Calculated properties

compound; symmetry; case; method; remark; result
Ba2CuO3; Immm; +3.6% biaxial strain in the (001) plane; r²SCAN; -; "reflectivity R(λ = 589 nm) 12.23 %; refractive index n (λ = 589 nm) 2.054; 589 nm extinction coefficient 0.181; refractive index n (λ = 193 nm) 2.075; 193 nm extinction coefficient 0.665"
In5GeS4; I4/m; -; r²SCAN; -; "reflectivity R(λ = 589 nm) 43.99 %; refractive index n (λ = 589 nm) 2.569; 589 nm extinction coefficient 2.368; refractive index n (λ = 193 nm) 1.261; 193 nm extinction coefficient 2.000"
Zr2S3; C2/m; -; TM; -; "reflectivity R(λ = 589 nm) 27.40 %; refractive index n (λ = 589 nm) 1.698; 589 nm extinction coefficient 1.441; refractive index n (λ = 193 nm) 2.190; 193 nm extinction coefficient 1.948"
Sc3SnN2; P63/mmc; at 6 GPa; GGA-PBEsol; -; "reflectivity R(λ = 589 nm) 53.28 %; refractive index n (λ = 589 nm) 2.789; refractive index n (λ = 193 nm) 1.692; 193 nm extinction coefficient 1.882"
Ag3Ge; Pmmn; -; GGA-PBEsol; -; "reflectivity R(λ = 589 nm) 65.14 %; refractive index n (λ = 589 nm) 3.055; 589 nm extinction coefficient 4.314; refractive index n (λ = 193 nm) 1.034; 193 nm extinction coefficient 1.662"
TiPdGe; Pnma; -0.5% biaxial strain in the (100) plane; GGA-PBEsol; -; "reflectivity R(λ = 589 nm) 55.02 %; refractive index n (λ = 589 nm) 3.313; 589 nm extinction coefficient 3.295; refractive index n (λ = 193 nm) 1.546; 193 nm extinction coefficient 2.021"
gadolinium orthogallate (GdGaO3); Pm-3m; cell parameters taken from LaGaO3; GGA-PBEsol; -; "reflectivity R(λ = 589 nm) 20.20 %; refractive index n (λ = 589 nm) 2.536; 589 nm extinction coefficient 0.457; refractive index n (λ = 193 nm) 2.499; 193 nm extinction coefficient 1.603"
Fe4AlSi3; P4/mmm; (100) plane strained biaxially by -2.4%; LAK; -; "reflectivity R(λ = 589 nm) 39.62 %; refractive index n (λ = 589 nm) 3.881; 589 nm extinction coefficient 1.373; refractive index n (λ = 193 nm) 3.368; 193 nm extinction coefficient 1.675"
β′-TaRu; -; (100) plane strained biaxially by +0.5%; GGA-PBEsol; -; "reflectivity R(λ = 589 nm) 50.78 %; refractive index n (λ = 589 nm) 3.968; 589 nm extinction coefficient 2.751; refractive index n (λ = 193 nm) 1.234; 193 nm extinction coefficient 2.906"
WAu5; P-62m; -; GGA-PBEsol; -; "reflectivity R(λ = 589 nm) 49.39 %; refractive index n (λ = 589 nm) 3.565; 589 nm extinction coefficient 2.709; 193 nm extinction coefficient 2.019"
Ba2CdSeO6; Fm-3m; -; HSE; -; "reflectivity R(λ = 589 nm) 14.35 %; refractive index n (λ = 589 nm) 2.219; 589 nm extinction coefficient 0.023; refractive index n (λ = 193 nm) 2.257; 193 nm extinction coefficient 0.254"
K2CuAgHf2Te6; Amm2; -; GAM; -; "reflectivity R(λ = 589 nm) 43.04 %; refractive index n (λ = 589 nm) 3.175; 589 nm extinction coefficient 2.206; refractive index n (λ = 193 nm) 1.541; 193 nm extinction coefficient 2.114"
ZnGaNO; Pca2_1; -; AK13; doubtful; "reflectivity R(λ = 589 nm) 13.69 %; 589 nm extinction coefficient 0.002"
Ag2CuSiO4; I-4; -; GGA-PBEsol; -; "reflectivity R(λ = 589 nm) 9.564 %; refractive index n (λ = 589 nm) 1.691; 589 nm extinction coefficient 0.487; refractive index n (λ = 193 nm) 2.184; 193 nm extinction coefficient 0.819"
MgSc2HfN4; P2/m; -; GGA-PBEsol; -; "reflectivity R(λ = 589 nm) 31.57 %; refractive index n (λ = 589 nm) 3.223; refractive index n (λ = 193 nm) 2.643; 193 nm extinction coefficient 1.772"
Ru2Pd3Pt3; C222; -; MGGAC; -; "reflectivity R(λ = 589 nm) 75.93 %; refractive index n (λ = 589 nm) 2.736; 589 nm extinction coefficient 5.614; refractive index n (λ = 193 nm) 0.955; 193 nm extinction coefficient 1.787"
La2Ni4CuSi3; P-4m2; (110) plane strained biaxially by -1%; r²SCAN; -; "reflectivity R(λ = 589 nm) 52.87 %; refractive index n (λ = 589 nm) 2.615; 589 nm extinction coefficient 3.021; refractive index n (λ = 193 nm) 1.609; 193 nm extinction coefficient 1.943"
Sc4FePt; P4/mmm; -; BEEF-vdW; -; "reflectivity R(λ = 589 nm) 48.31 %; refractive index n (λ = 589 nm) 2.449; 589 nm extinction coefficient 2.656; refractive index n (λ = 193 nm) 0.951; 193 nm extinction coefficient 1.967"
ReNiZn4Cd2; P4/mmm; -; EV93; -; "reflectivity R(λ = 589 nm) 44.15 %; refractive index n (λ = 589 nm) 3.231; 589 nm extinction coefficient 2.289; refractive index n (λ = 193 nm) 1.058; 193 nm extinction coefficient 2.390"
NiAg2Cu3Sn6; P3m1; -; r²SCAN; -; "reflectivity R(λ = 589 nm) 72.57 %; refractive index n (λ = 589 nm) 2.389; 589 nm extinction coefficient 4.832; refractive index n (λ = 193 nm) 0.854; 193 nm extinction coefficient 1.938"
CaAuBi; P6_3mc; (0001) plane strained biaxially by +3%; GGA-PBEsol; -; "reflectivity R(λ = 589 nm) 54.82 %; refractive index n (λ = 589 nm) 4.637; 589 nm extinction coefficient 3.046; refractive index n (λ = 193 nm) 0.979; 193 nm extinction coefficient 1.938"
2H-tungsten(IV) telluride; P6_3/mmc; +1.5% [11-20] uniaxial strain; DFT-LDA; -; "reflectivity R(λ = 589 nm) 46.96 %; refractive index n (λ = 589 nm) 4.671; 589 nm extinction coefficient 1.751; refractive index n (λ = 193 nm) 1.604; 193 nm extinction coefficient 1.976"
V2MoSi; Ama2; -; GGA-PBEsol; -; "reflectivity R(λ = 589 nm) 61.11 %; refractive index n (λ = 193 nm) 1.552; 193 nm extinction coefficient 2.484"
Y3NiAl3Ge2; P-62m; -; GGA-PBEsol; -; "reflectivity R(λ = 589 nm) 52.60 %; refractive index n (λ = 589 nm) 4.187; 589 nm extinction coefficient 2.904; refractive index n (λ = 193 nm) 1.158; 193 nm extinction coefficient 2.192"
MgZr3C; Pm-3m; -; GGA-PBEsol; -; "reflectivity R(λ = 589 nm) 49.66 %; refractive index n (λ = 589 nm) 3.821; 589 nm extinction coefficient 2.668; refractive index n (λ = 193 nm) 1.652; 193 nm extinction coefficient 2.134"
AsP3; R3m; -; DFT-LDA; -; "reflectivity R(λ = 589 nm) 41.68 %; refractive index n (λ = 589 nm) 4.191; 589 nm extinction coefficient 1.341; refractive index n (λ = 193 nm) 1.110; 193 nm extinction coefficient 2.721"
HfTiP; P-62m; -1% [11-20] uniaxial strain; r²SCAN; -; "reflectivity R(λ = 589 nm) 61.63 %; refractive index n (λ = 589 nm) 3.106; 589 nm extinction coefficient 3.940; refractive index n (λ = 193 nm) 2.311; 193 nm extinction coefficient 2.007"
VCoNiSi3; R3m; uniaxial [1-100] strain of +2.25%, laterally clamped; GGA-PBEsol; doubtful: differences from other cells or methods may come from unequal k-meshes, smearings or other settings; "reflectivity R(λ = 589 nm) 51.68 %; refractive index n (λ = 589 nm) 4.559; 589 nm extinction coefficient 2.615"
Ti3Fe4In; P4/mmm; -; r²SCAN; -; "reflectivity R(λ = 589 nm) 55.22 %; refractive index n (λ = 589 nm) 4.864; 589 nm extinction coefficient 3.010; refractive index n (λ = 193 nm) 1.083; 193 nm extinction coefficient 2.304"
PbSnMgTe3; C2; -; GGA-PBEsol; -; "reflectivity R(λ = 589 nm) 62.41 %; refractive index n (λ = 589 nm) 5.252; 589 nm extinction coefficient 4.099; refractive index n (λ = 193 nm) 1.132; 193 nm extinction coefficient 2.112"
V3GaC; Cmcm; -; r²SCAN; doubtful: two programs disagree under PBEsol; "reflectivity R(λ = 589 nm) 52.69 %; 589 nm extinction coefficient 3.062; 193 nm extinction coefficient 2.335"
Mg4TaAg5; P4/mmm; -; TM; doubtful: it relaxed to a cell whose proportions differ from the given one's by over 8%; "reflectivity R(λ = 589 nm) 70.61 %; refractive index n (λ = 589 nm) 2.255; 589 nm extinction coefficient 4.482; refractive index n (λ = 193 nm) 0.876; 193 nm extinction coefficient 1.460"